Calculated properties

Q: What does PBEsol give for Pb_Bi in BiCsO2 (C2/c, monoclinic) (1-in-8 replacement)?
A: The substitution energy is 1.33 eV.

Task: estimate the PET-OMat-S+D3(BJ) (machine-learned potential) result for Hg2CdMgTe4 (R3m, rhombohedral).
Answer: volume 34.5 Å³ per atom

Q: What does r²SCAN give for B_C (next to 3 Ge and 1 Si) in Ge3SiC (Cm, monoclinic) (1-in-6 replacement)?
A: The density of states within about 0.4 eV of the Fermi level is 0.087 states/eV per atom.

Task: estimate the MACE-MPA-0 (machine-learned potential) result for a (110)-oriented surface of NiPdSb (F-43m, cubic) (thickness t = 6.2 Å).
Answer: surface energy 0.96 J/m²

Task: estimate the HSE12s result for SnInBr3 (R-3, rhombohedral).
Answer: computed smallest direct gap 2.514 eV

Q: What does MS-PBEl give for the (001) surface of CaPtGe (P213) (12.9 Å film)?
A: The work function is 3.70 eV.

Q: What does HSE06 give for B_Te in A15 Nb3Te (1-in-8 replacement)?
A: The density of states within about 0.4 eV of the Fermi level is 0.362 states/eV per atom.

Q: What does PBEsol give for Al2HgCd3Ag2S8 (Pm, monoclinic)?
A: The volume is 22.9 Å³ per atom.

Task: estimate the LDA result for Ge_Sb (4-fold site) in Ni4IrCa2Sb3 (C222, orthorhombic) (1-in-9 replacement).
Answer: density of states within about 0.4 eV of the Fermi level 0.859 states/eV per atom

Task: estimate the PBEsol+SOC result for a (001)-oriented surface of Pd2Co (Immm, orthorhombic) (thickness t = 12.1 Å).
Answer: net moment 0.91 μB per atom

Q: What does PBEsol give for As_O (5-fold site) in V2Ba3O8 (R-3m, rhombohedral) (1-in-16 replacement)?
A: The net spin moment of the cell is 0.998 μB and the largest spin moment on one atom is 0.354 μB.

Q: What does r²SCAN give for a slab model of the (100) surface of Cu2SrAs2 (≈11-Å-thick layer with the outermost Cu substituted by Ni, indices in the ordered crystal's lattice basis)?
A: The density of states within about 0.2 eV of the Fermi level is 0.469 states/eV per atom.